DFT results

* K2S2O7 (potassium pyrosulphate) in C2/c, no. 15: r²SCAN magnetic moment 0.00 μB per atom
* Ba4NI4F in Pnnm, no. 58: r2SCAN+rVV10 magnetic moment 0.00 μB per atom